With ωB97M-V//ωB97X-D3(BJ), we obtain for the gas-phase electron-impact dissociative ionization e + SiCl(NH3) → Si(NH3)⁺ + Cl + 2e (remark: not checked against measurements) a thermochemical threshold at 0 K of 10.67 eV.